single Co adatom on a pseudomorphic Ni bilayer on Co(0001); RPBE (remark: the added element's arrangement is assumed); shortest distance to an Ni atom at the transition state of the lowest-barrier hop: 2.22 Å; saddle-point height over the outermost atom of the clean surface, lowest-energy hopping path: 1.71 Å; net atomic charge from Bader analysis at the saddle of the easiest hop: 0.19 e; Hirshfeld spin moment (absolute value) of the diffusing adatom at the top of the lowest hopping barrier: 2.23 μ_B
a single Si adatom on bare NiAl(110); r2SCAN+rVV10; shortest distance to an Ni atom at the transition state of the lowest-barrier hop: 2.16 Å; saddle-point height over the outermost atom of the clean surface, lowest-energy hopping path: 1.81 Å; net atomic charge from Bader analysis at the saddle of the easiest hop: -0.08 e; Hirshfeld spin moment (absolute value) of the diffusing adatom at the top of the lowest hopping barrier: 0.00 μ_B
single Mg adatom on clean NiSi(010) (Pnma setting with b as the shortest axis); r2SCAN+rVV10 (remark: probably depends on the cell's size; the thin slab distorts; the surface is metastable, as it has a lower form); d(ad–Ni), shortest, most stable site: 2.54 Å; elevation above the unadsorbed surface's outermost atom at the energetically lowest site: 1.24 Å; net atomic charge from Bader analysis at the most stable site: 1.44 e; abs(ms) of the adatom from Hirshfeld partitioning, lowest-energy adsorption site: 0.00 μ_B
stepped Ni(100) surface with a single Ta adatom at a close-packed step; RPBE (remark: the adatom is metastable, as it's lower once it enters or rearranges the surface); distance to the nearest Ni atom at the step's foot: 2.36 Å; net Bader charge at the bottom of the step: 0.93 e; absolute Hirshfeld spin magnetic moment at the base of the step: 0.28 μ_B